Computed values

Compound	Symmetry	Case	Method	Result
Pt3Zn2O8	C2/m	-	DFT-PBEsol	V/N 11.5 A^3/atom
SnTi$_{6}$Sb$_{2}$	P$\bar{6}$2m, hexagonal	(10$\bar{1}$0) surface plane, 18.6 Å thick	DFT-PBEsol	density of states within about 0.2 eV of the Fermi energy 1.027 states/eV per atom
KScTl₂I₆	R3, rhombohedral	neutral V_Tl (site 1 of 2), 30-atom cell	DFT-r2SCAN	average outward breathing displacement of the defect's nearest neighbours -0.008 angstrom; maximum host-atom displacement Δr$_{max}$ 0.645 angstrom
TiVCl6	C2/m	Ni substituting for V, 1 in 4	DFT-HSE06	calculated width of the largest electronic gap close to E$_{F}$ 1.384 eV; calculated electronic gap between occupied and empty levels 1.384 eV; net spin magnetization integrated over the cell 1 μB; largest atomic spin magnetic moment 2.325 μB